Computed values

## 4H-SiC (space group P63mc), Mg on Si's site next to interstitial F, 4H polytype, charge 0, Cs symmetry, local vibrational mode: the 5th highest of 6, mostly of atoms other than the defect's F and Mg, in a phonon gap
r2SCAN results
fraction of the mode's kinetic energy on a C atom 2.29 Å from the defect's Mg atom: 0.70
fraction of the mode's kinetic energy on a Si atom 2.55 Å from the defect's Mg atom (larger fraction of 2 such atoms): 0.05
lesser of the fractional contributions to the mode kinetic energy from the 2 Si neighbours 2.55 Å away from the Mg of the defect: 0.05

## SiH3 adsorbed on Ru(0001) with an Cl precoverage of 6.9 nm⁻², 1.02 nm² cell
r²SCAN+rVV10//rev-vdW-DF2 results
remark: the same calculation in rev-vdW-DF2 missed its lab check on clean surfaces
formation energy w.r.t. SiH4(g) + H2(g): -1.30 eV
shift in adsorption energy vs. the clean surface (positive if weaker): 1.69 eV

## wurtzite AlN, Zr substitutional on Al paired with interstitial H, charge +1, spin 1/2, about Cs symmetry, nucleus: N with 3 Al at 1.90 to 1.92 Å and 1 Zr at 2.09 Å, 2.19 Å from the atom with the most spin
DD-PBE0 on HSE06 geometries results
remark: this charge is never the stable one
¹⁴N isotropic hyperfine coupling constant: 6.56 MHz
¹⁴N dipolar HFCC A_dip (A∥ = A_iso + 2A_dip): 2.99 MHz
¹⁴N nuclear quadrupole coupling constant: -0.79 MHz
spin-up minus spin-down electron count in the atom's Voronoi cell: 0.051 electrons

## gaseous Ga(NH2)(NHtBu)2⁺, doublet, cation of: amidobis(tert-butylamido)gallium
ωB97X-D3(BJ) results
lowest Hirshfeld spin population on one tert-butylamido ligand: 0.01
highest Hirshfeld spin population on one tert-butylamido ligand: 0.96

## MFM capacitor of tetragonal (P4mm) PbZr0.5Ti0.5O3 (001) with its TiN(001) top and bottom electrodes shorted, 16 cation planes thick, ending in (Zr,Ti)O2 below and PbO above, ordered alloy, rock-salt TiN strained to fit the film, abrupt single-domain model, polarized toward the top interface
PBEsol on r²SCAN+rVV10 geometries results
remark: the same calculation in HSE06 missed its lab check; the electrode is strained by up to 5.5%; sensitive to spin; a band edge may be pinned at the Fermi level
conduction-band offset from the electrode Fermi level (P away from the interface): 0.25 eV
Φn (P pointing toward the interface): 0.26 eV
hole barrier height for polarization directed away from the interface: 2.14 eV
p-type SBH (polarization into the interface): 2.14 eV

## gas-phase ion-pair formation e⁻ + GaCpCl2 → GaCl2⁻ + Cp⁺ + e⁻
CCSD(T)//ωB97X-D3(BJ) results
remark: not checked against measurements
thermodynamic threshold (T = 0 K): 8.02 eV

## trimethylsilylated α-cristobalite SiO2(101) (2.4 OSiMe3/nm², 2.4 OH/nm²), adsorbed atomic S, coverage 0.61 per nm²
r²SCAN on r²SCAN+rVV10 geometries results
remark: one of several forms of this termination; at best metastable, as a reacted form is lower
ΔVL on adsorption with respect to the adsorbate-free substrate: -0.07 eV

## freestanding (111)-oriented Hf0.5Zr0.5O2 thin film 6 cation layers thick, cut from the ferroelectric orthorhombic Pca2_1 phase, polar axis c, Hf and Zr in alternate planes, with 1 × (OH⁻ added on the positive face and H⁺ added on the negative face), doped with 1 Sr for Hf and 1 O vacancy per 45 Å² cell, dopants in the outermost cation layer at the polarization's positive face
one-shot HSE06 on r²SCAN+rVV10 orbitals and geometries results
remark: not checked against measurements; includes a lasting rearrangement of the host; sensitive to the arrangement of H; the k-mesh can miss a band edge
ionization energy at the positive polar face: 6.72 eV
ionization potential of the negatively polarized surface: 7.03 eV
electron affinity of the positive polar surface: 1.11 eV
electron affinity of the negative polar surface: 1.42 eV
calculated band gap (counting any surface states): 5.62 eV

## adsorbate-free Ir(111) surface, ordered monolayer of the thiol C2H6S (R-SH → RS* + ½ H2, R = ethyl), 5.24 molecules per nm², 1 per cell
rev-vdW-DF2 results
remark: this kind of calculation missed its lab check
SAM thickness (uncoated surface's top atom to molecules' top atom, H atoms excluded): 4.6 angstrom

## bare NiSi(010), in the setting Pnma, whose b is the shortest axis, C atom (bonded to N and 3 C; C-N 1.49 Å, C-C 1.53 Å) of intact adsorbed SiH2(NHtBu)2, coverage 0.44 per nm²
r²SCAN on r²SCAN+rVV10 geometries results
remark: the thin slab distorts; the surface is metastable, as it has a lower form
initial-state Bader charge of C (no core hole): 0.42 e
final-state partial charge on C from Bader analysis, including the charge of the core hole: -0.68 e
adsorbate's uptake of Bader electrons in response to core ionisation (overstates the charge transfer): 0.39

## amorphous In-Ga-Zn-O (In:Ga:Zn = 2:1:2), In atom (bonded to 6 O; 3.55 Å from the defect) at interstitial H (charge -1; as H on metal; nearest metals Zn at 1.6 Å, In at 1.9 Å, Ga at 3.4 Å, Zn at 3.5 Å and Zn at 3.5 Å)
r2SCAN results
remark: not checked against measurements; a learned potential made the glass; usually not the lowest form at this charge; without the cell's charged background, about 0.2 eV higher per unit of positive charge; with the core hole its sign may differ
initial-state In 1s core-level binding energy shift relative to the In average in the defect-free film: -0.30 eV
initial-state indium 1s core-electron binding energy minus that of the same atom without the defect: -0.58 eV

## cubic ZrC (space group #225), Pt substitutional on C
r2SCAN results
remark: not checked against measurements
defect formation energy of dissolved Pt, carbon chemical potential from diamond, Pt from its bulk: 3.25 eV